Simulation summary

According to DFT-r2SCAN, LaPuZn2Sb2O2 [P4mm, no. 99] has a magnitude of e²qQ/h at the Zn site of 3.38 MHz, a max. NQR freq. (Zn) of 0.919 MHz, an electric field gradient Vzz at O of -0.85 ×10²¹ V/m², an O quadrupolar asymmetry parameter ηQ of 0.48, a magnitude of e²qQ/h at the O site of 0.528 MHz and a max. NQR freq. (O) of 0.152 MHz.
According to DFT-HSE06, Ba2NpN3 (barium neptunium nitride) [Cmme, no. 67] has a computed smallest direct gap of 0.67 eV.